{"formula": "GaN", "case": "complex of a nitrogen vacancy and iron at the gallium position (V_N–Fe_Ga), charge +2, spin 2, about Cs symmetry, nucleus: Ga with 4 N at 1.94 to 1.96 Å, 3.2 Å from the atom with the most spin, mean of 2 alike", "xc": "r²SCAN on HSE06 geometries", "remark": "the isotropic part lacks core polarization; in a test radical the isotropic part was over 25% off the all-electron value", "isotropic hyperfine parameter a(⁶⁹Ga) [MHz]": 14.0, "axial hyperfine coupling constant b of ⁶⁹Ga (with A∥ = a + 2b) [MHz]": 1.48}